When CH3CHI adsorbed on Rh(111) precovered with 1.9 acac per nm² (1.57 nm² cell, acac: acetylacetonate) is calculated with rev-vdW-DF2 (remark: this method missed its lab check on clean surfaces), the formation energy referenced to gas-phase CH4, HI and H2 is 0.56 eV.